Formula, Symmetry, Theory, ΔE_mix vs. P3221 SiO2 and P3221 GeO2 [meV/atom]
Si2GeO6, C2, MACE-MPA-0 (machine-learned potential), 8.072